With r2SCAN+rVV10, we obtain for monoclinic AuS (#12) (at a temperature of 600 K) a median group speed of heat-carrying modes in the direction of best heat conduction of 1.9 km/s and a median phonon scattering time for heat-carrying modes in the direction of best heat conduction of 11 ps. With r2SCAN+rVV10, we obtain for GeSb (C2/m) (at 300 K) a median group velocity of heat-carrying phonons along the direction of lowest thermal conductivity of 0.81 km/s and a median lifetime of the phonons responsible for heat conduction along the hardest heat-flow direction of 40 ps. With r²SCAN, we obtain for orthorhombic CaCu₂O₄ (#53) (at a temperature of 300 K) a median group speed of heat-carrying modes in the direction of best heat conduction of 2.3 km/s and a median phonon scattering time for heat-carrying modes in the direction of best heat conduction of 9.2 ps. Calculations on BaB2C2 (I4/mcm) (at 600 K) with r²SCAN yield a median group velocity of heat-carrying phonons along the direction of lowest thermal conductivity of 2.5 km/s and a median lifetime of the phonons responsible for heat conduction along the hardest heat-flow direction of 17 ps. With r2SCAN+rVV10, we obtain for orthorhombic SiTe (#36) (at a temperature of 600 K) a median group speed of heat-carrying modes in the direction of best heat conduction of 1.9 km/s and a median phonon scattering time for heat-carrying modes in the direction of best heat conduction of 4.9 ps. With r²SCAN, we obtain for trigonal AgPt₂Se₃ (#164) (at a temperature of 300 K) a median group velocity of heat-carrying phonons along the direction of lowest thermal conductivity of 1.0 km/s and a median lifetime of the phonons responsible for heat conduction along the hardest heat-flow direction of 14 ps. Calculations on demicheleite-(Br) (BiSBr) (Pnma) (at 300 K) with r2SCAN+rVV10 yield a median group speed of heat-carrying modes in the direction of best heat conduction of 1.3 km/s and a median phonon scattering time for heat-carrying modes in the direction of best heat conduction of 6.7 ps. Calculations on rhombohedral NaErS₂ (#166) (at a temperature of 300 K) with r²SCAN yield a median group speed of heat-carrying modes in the direction of best heat conduction of 1.6 km/s and a median phonon scattering time for heat-carrying modes in the direction of best heat conduction of 8.8 ps.